DFT results

Ti-substituted Pca2₁ ZrO2, 12.5% of cation sites, uniform cation-plane-crossing switching path through Pbcm (oxygen crosses), (111) film, ε_biax = -2%, one quasirandom Zr28Ti4O64 cell | r²SCAN+rVV10 | average anion displacement relative to the cations 0.664 Å | effective anion charge averaged over the switching path -2.01 e
the reaction CHCCHCHCCH2C* → CCH2CCHCHCC* + H* on Ir(100) | r²SCAN+rVV10//rev-vdW-DF2 (remark: not checked against measurements) | reaction energy with each species adsorbed separately 0.19 eV
Mo (Im-3m), cleavage through a sheet of Ge on Mo sites in the (100) plane, 2.52 Ge per nm² or 1 per 4 primitive cells of the plane, neutral cell, cut between atomic planes 1.58 Å apart | RPBE on rescaled r²SCAN geometries (remark: not checked against measurements; may be of another magnetic state) | change in rigid work of separation per Ge atom relative to the pure crystal -2.11 eV | σ_max of the rigid traction–separation curve (estimated at the r²SCAN peak position) 34.0 GPa | relative shift of the maximum traction from the pure-crystal value, estimated at the opening of maximum traction in r2SCAN -8.6 %
bare, unpassivated (001) surface of the C54 polymorph of TiSi2, C atom (bonded to 3 H and N; C-N 1.47 Å; one of 3 alike) of intact adsorbed W(NtBu)2(NMe2)2, coverage = 0.64/nm2 | r²SCAN ΔSCF on r²SCAN+rVV10 geometries (remark: its lab check passed, but had no case like this; the thin slab distorts; the surface is metastable, as it has a lower form; partly dissociated, with a bond stretched by over 18%; a bond of the surface opens) | E_B(C 1s) (E_F = 0, calibrated to one experimental line) 285.18 eV
amorphous In-Zn-O with In:Zn = 2:1, O atom (neighbours Zn at 1.90 Å (which has 4 O), Zn at 1.93 Å (4 O), Zn at 1.97 Å (3 O), Zn at 1.98 Å (4 O); 2.95 Å from the defect) at interstitial H (charge -1; as H on metal; nearest metals Zn at 1.6 Å, Zn at 1.8 Å, Zn at 2.9 Å, In at 2.9 Å and In at 3.1 Å) | HSE06 ΔSCF on r²SCAN geometries (remark: not checked against measurements; a learned potential made the glass; usually not the lowest form at this charge; without the cell's charged background, about 0.2 eV higher per unit of positive charge) | ΔE_B(O 1s) with respect to the pristine-film O average 0.36 eV
GaSb (space group F-43m) doped with 5.5×10²⁰ cm⁻³ P occupying 3.12% of the Sb sublattice, periodic doping, neutral charge state, lattice vectors held at pristine r2SCAN+rVV10 values, SOC off | r2SCAN meta-GGA (remark: not checked against measurements) | ΔE_V on doping (host-core aligned) -0.028 eV | valence-band-edge spectral weight after doping 98 % | P-projected weight of the valence-band edge 1.2 % | E_C(doped) − E_C(undoped) with the host cores aligned -0.082 eV | remaining spectral weight at the bottom of the conduction band 98 % | CBM weight on P 3.1 %
the reaction MoOI* → MoO* + I* on Si-terminated Mo5Si3(110) | rev-vdW-DF2 (remark: this method missed its lab check) | E_TS − E_IS, with the adsorbed reactant as initial state 1.58 eV
vacant O site with NH introduced, near the interface of amorphous SiO2 on amorphous InGaZnO4, distance from interface 1 into the amorphous InGaZnO4: 6.4 Å | HSE06 hybrid DFT (remark: one site in one model; shallow levels aren't counted; the passivant doesn't stay bonded at the defect; a nearby site is lower; a lower state of another sort isn't counted; includes a wider rearrangement of the stack; a more oxidized form may be more stable) | preferred charge state for a Fermi level at the valence band top of amorphous InGaZnO4 6 e
Si-O bond-breaking step in wet etching of SiO2 (modeled by the SiF3-OSiH3 cluster) by liquid water, no extra explicit waters, [etchant] = 1 mol/L, by an associative mechanism | ωB97M-V/SMD//B3LYP-D4 (remark: this method missed its lab check; the change with temperature is unreliable) | maximum Gibbs energy rise from the reactants or any minimum to a later transition state at 80 °C 117.2 kJ/mol | log10 of the pseudo-first-order Eyring rate constant per bond in s⁻¹ at 80 °C in pure water -4.5 | maximum Gibbs energy rise from the reactants or any minimum to a later transition state at 160 °C 124.7 kJ/mol | log10 of the pseudo-first-order Eyring rate constant per bond in s⁻¹ at 160 °C in pure water -2.1
tetragonal TiO2 (I41/amd), decohesion between adjacent (001) planes, anatase, symmetric O termination, cut across a 1.58 Å interplanar gap | PBEsol on rescaled r²SCAN geometries (remark: not checked against measurements) | relaxed W_sep (1×1 cell, total for the two surfaces) 2.18 J/m2 | sum of the unrelaxed surface energies of the two cleavage faces (γ_1 + γ_2) 2.49 J/m2 | σ_max of the rigid traction–separation curve (estimated at the r²SCAN peak position) 24.2 GPa
V_O defect in the interface region of SiO2 on GaN(1-100), depth 2.3 Å in a-SiO2 from interface 1, 2-fold Si-coordinated site, E_F = E_V(GaN), O2 molecule as reference | HISS (remark: one site in one model; not checked against measurements) | ΔE_f, charge state +2 2.34 eV | ΔE_f, charge state +1 4.57 eV | ΔE_f, charge state 0 5.88 eV
amorphous Ga-Zn-O with Ga:Zn = 2:1, Zn atom (bonded to 5 O; to 6 O without the defect; 3.01 Å from the defect) at an O vacancy holding two H (charge 0; as two H on metals; the missing O was bonded to 2 Ga and 2 Zn; nearest metals Ga at 2.2 Å, Ga at 2.4 Å, Zn at 2.5 Å, Zn at 2.6 Å and Ga at 3.6 Å) | LAK on r²SCAN geometries (remark: such values missed their lab check; a learned potential made the glass) | ⁶⁷Zn quadrupole coupling constant (C_Q) 21.5 MHz
interstitially incorporated O2 molecule in amorphous gallium-zinc oxide (Ga:Zn molar ratio of 1:1), adjacent to a void, where the 0 charge state is a spin-triplet O2 molecule with one O coordinated to Zn at 2.36 Å and the other to no cation | HISS (remark: a learned potential made the glass; not checked against measurements, and a related check on crystals missed; one site in one model) | (0/2−) charge transition level below the CBM 1.37 eV | (0/−) charge transition level below the CBM 1.49 eV | (−/2−) charge transition level below the CBM 1.25 eV
Ho-doped polar orthorhombic HfO2 (Pca2₁) with Ho on 12.5% of cation sites and charge-compensating vacancies on 3.12% of O sites, fully relaxed, one Hf28Ho4O62 special quasirandom structure (SQS), single-domain, x_1 along the long axis and x_3 along P, with P referenced to fluorite | r²SCAN+rVV10 | piezoelectric tensor component e33 at fixed internal coordinates 0.50 C/m² | ionic contribution to the piezoelectric coefficient e33 -1.22 C/m² | unrelaxed-ion elastic constant C33 434 GPa
amorphous Si2N2O with 1.7 NH2, 3.4 OH and 3.4 NH per nm², I atom (bonded to Hf; accepting an H bond from N; one of 3 alike) of intact adsorbed HfI4, coverage 0.85 per nm² | HSE06 ΔSCF on r²SCAN+rVV10 geometries (remark: not checked against measurements; one small patch, and a learned potential made the glass; the surface is metastable, as it has a lower form; a bond of the surface opens) | I 3d5/2 core-level shift (CLS) from the line of I bound to Hf in gas-phase HfI4 -2.55 eV
HfO2/SiO2 on Si(001), O atom (bonded to 3 Hf at 2.03 to 2.16 Å; 2.5 Å from the defect's centre; 3.4 Å into the amorphous HfO2 from the SiO2/HfO2 interface nearest the channel's upper face) at an O vacancy (charge 0; 2.7 Å into the amorphous HfO2 from the SiO2/HfO2 interface nearest the channel's upper face) in a stack | HSE06 hybrid DFT (remark: one small model of the interface) | ground-state intrinsic atomic orbital (IAO) charge on the oxygen atom -0.73 e
amorphous InGaZnO_x (In/Ga/Zn molar ratio 3/1/2), Ga atom (bonded to 5 O; 3.29 Å from the defect) at an O vacancy with one H 3.3 Å away (charge -1; as H on metal; the missing O was bonded to 3 In and 1 Zn; the metals nearest to the vacant site are In at 1.7 Å, In at 2.1 Å, In at 2.5 Å, In at 2.7 Å and Zn at 3.7 Å) | LAK on r²SCAN geometries (remark: such values missed their lab check; a learned potential made the glass; it may ionize in a larger cell; metals trap two of the electrons, and in HSE06 such forms are almost never as stable as charge +1) | ⁷¹Ga quadrupolar coupling constant C_Q 10.8 MHz
bare buckled-dimer Ge(100)-p(2×2) surface, band of the torsion of CH3 bonded to N (mixed with the skeletal bend at Hf bonded to two Ge and three N; 4 modes per cell) at the reacting site after the step Hf(NMe2)4 → Hf(NMe2)3* + NMe2*, A_cell = 1.3 nm² | rev-vdW-DF2 (remark: the product may have lower forms) | intensity-weighted band centre (harmonic) 309 1/cm
an antiparallel bilayer of CaI2 sliding from AbC AcB to AbC BaC stacking, sites lettered from the bottom, anions in capitals | rev-vdW-DF2 (remark: not checked against measurements; sensitive to the choice of valence shells) | layer-layer binding energy 10.91 meV/Å² | sliding activation barrier E_a 16.66 meV per unit cell | interlayer sliding barrier per unit area 0.967 meV/Å² | τ_max for interlayer sliding 191 MPa
amorphous Ga-Zn oxide (Ga:Zn = 1:2), O atom (bonded to 1 Ga and 2 Zn; 2.82 Å from the defect) at interstitial H (charge +1; as a hydroxyl; nearest metals Zn at 2.3 Å, Zn at 2.5 Å, Ga at 2.6 Å, Zn at 2.8 Å and Zn at 2.9 Å) | HSE06 on r²SCAN geometries (remark: such values missed their lab check; a learned potential made the glass; the sign means little, as η is near 1) | ¹⁷O quadrupolar coupling constant C_Q -3.24 MHz
amorphous InGaZnO_x (In/Ga/Zn molar ratio 2/1/2), O atom (bonded to 2 In and 1 Zn; 3.13 Å from the defect) at an O vacancy (charge 0; the missing O was bonded to 3 In and 1 Zn; nearest metals In at 1.7 Å, Zn at 1.8 Å, In at 2.1 Å, In at 2.6 Å and Zn at 3.5 Å) | r2SCAN meta-GGA (remark: not checked against measurements; a learned potential made the glass; with the core hole its sign may differ) | initial-state contribution to the O 1s binding energy shift from the average over O atoms in the defect-free film -0.20 eV | defect-induced initial-state shift in the O 1s binding energy of the same atom 0.11 eV
θ-Al2O3 (C2/m), oxygen monovacancy, 3-fold Al-coordinated O site, mean distance 1.83 Å, total magnetic moment 0 μB for q = +2 and 1 μB for q = +1 | HISS (remark: one charge is never the lowest (negative U); one vibration describes it poorly; such values missed their lab check) | Huang–Rhys factor on the q = +2 potential energy surface, starting from the q = +1 structure 64 | effective phonon energy at charge +2, +2/+1 configuration coordinate 37 meV | Huang–Rhys factor on the q = +1 potential energy surface, starting from the q = +2 structure 54 | effective phonon energy at charge +1, +2/+1 configuration coordinate 40 meV | FWHM at 0 K of the luminescence from electron capture by a centre of charge +2 0.50 eV | emission bandwidth at 0 K for hole capture by a center of charge +1 0.65 eV
a Ga vacancy near the interface of HfO2 on GaN(0001), 4.2 Å into the GaN from interface 2, the N face, (000-1), of GaN against HfO2, at a site bonded to 4 N | HSE06 hybrid DFT (remark: one site in one model; the defect moves or rebonds away from this site) | net spin magnetic moment in charge state +3 0.00 Bohr magnetons | minimum nitrogen–nitrogen separation across the vacancy in the +3 charge state 1.12 Å
(10-14) NiCl2 surface, ligand transfer Cl* + BBr3 → Br* + BClBr2, which hands Br to a top Ni atom (originally bonded to 5 Cl), A = 1.44 nm² per surface cell | rev-vdW-DF2//r²SCAN+rVV10 (remark: not checked against measurements) | adsorption energy of the unreacted molecule (negative = exothermic) -0.81 eV | overall reaction energy, separated reactants to separated products -0.27 eV | reaction energy to the adsorbed products, referenced to the separated reactants, excluding desorption -0.66 eV | desorption energy of the product molecule 0.39 eV
β-Si3N4(0001) with surface densities of 6.0 NH2/nm² and 6.0 NH/nm², etch step (*N)SiF3 + HF(g) + H2O(g) → *NH + H2O(g) + SiF4(g) (HF breaking the last Si-N back bond, with H2O as the proton's relay; once the site has reacted with 2 HF; the site also has a dative bond), A = 1.50 nm² per surface cell | rev-vdW-DF2//r²SCAN+rVV10 (remark: not checked against measurements; the reference surface relaxed to a lower form) | overall reaction energy, separated reactants to separated products -0.59 eV | reaction energy to the adsorbed products, referenced to the separated reactants, excluding desorption -1.83 eV | E_des,total (both gaseous products) 1.24 eV
cubic Pt (Fm-3m), interstitial phosphorus diffusion, p(PH3) = p(H2) = 1 bar, assuming a dilute solution and no compound formation | RPBE + harmonic transition-state theory on rescaled r²SCAN geometries and vibrations (remark: not checked against measurements; run without spin, though r2SCAN would give the crystal moments; the small cell strains the saddle, raising its energy; beyond the dilute limit, so only a formal value) | base-10 logarithm of the permeability in atoms per meter per second at 800 °C 15.9
bare alpha-quartz SiO2 (0001) with bridging-oxygen (siloxane) termination, reaction ZrCl4 → ZrCl3* + Cl* (dissociative adsorption), lateral cell size 1.44 nm² | transition-state theory on r²SCAN+rVV10 (remark: this method missed its lab check on barriers; may be largely strain) | log10 of the barrier-crossing rate in s⁻¹ per vacant site from the gas phase at 100 °C and 1 Torr -47.0 | log10 of the barrier-crossing rate in s⁻¹ per vacant site from the gas phase at 200 °C and 1 Torr -37.0 | log10 of the barrier-crossing rate in s⁻¹ per vacant site from the gas phase at 300 °C and 1 Torr -30.4 | log10 of the barrier-crossing rate in s⁻¹ per vacant site from the gas phase at 400 °C and 1 Torr -25.7 | log10(k/s⁻¹) from the adsorbed state at 100 °C -40.4 | log10(k/s⁻¹) from the adsorbed state at 200 °C -29.4
a-InGaZnO4 with 6.9 surface OH sites per nm², band of the O-H stretch of weakly hydrogen-bonded OH bonded to two Zn (one mode per cell) at the reacting site before the step O-HfCl3* + H2O → O-HfCl2(OH)* + HCl (earlier: HfCl4 binds at O-H and loses Cl as HCl), A_cell = 1.2 nm² | rev-vdW-DF2 (remark: one small patch, and a learned potential made the glass; other bonds also changed, which the equation doesn't show) | avg. bond length (stretching bonds) 0.978 Å
dissociation of adsorbed HI into adsorbed H and I on Ru(0001) with 2.0 preadsorbed CH2CHCHCH2 per nm², lateral cell area: 1.02 nm² | RPBE//rev-vdW-DF2 (remark: any barrier to entering the layer is left out) | E_a,app (from the gas-phase reactant) 0.36 eV
Co-doped Σ9 (114)[1-10] symmetric tilt grain boundary in fcc Rh, dopant on Rh site, 3.26 dopant atoms/nm² | PBEsol + Landauer transport (remark: the same calculation in r2SCAN missed its lab check on pure metals' clean boundaries; the functionals differ widely on the added resistance; what a magnetic solute adds depends strongly on the functional; may not be converged) | spin-up RA product 0.905 fΩ m² | RA_↓ 0.917 fΩ m²
cubic RuSi (Pm-3m), substitutional yttrium on the ruthenium site, rich limits from the elemental reference phases or the onset of spontaneous vacancy formation, neglecting secondary compound phases | PBEsol on r²SCAN geometries (remark: not checked against measurements; may not be converged with the cell's size) | solution energy of Y under Ru-rich conditions, relative to bulk Y 3.06 eV | solution energy of Y under Si-rich conditions, relative to bulk Y 2.14 eV
monoclinic HfO2 (P21/c), Ca on Hf's site next to Nb on Hf's site, charge -1, atom: O with 1 Nb at 1.87 Å, 1 Hf at 2.10 Å and 1 Ca at 2.38 Å, 1.9 Å from the defect | r2SCAN meta-GGA | O Bader charge q (ground state) -1.19 e | Bader charge difference Δq of O (defective minus pristine crystal) 0.10 e